Simulation summary

Ag2CdGeS3Se [No. 8]
functional: PET-OMat-S (machine-learned potential)
formation energy per atom: -0.3 eV/atom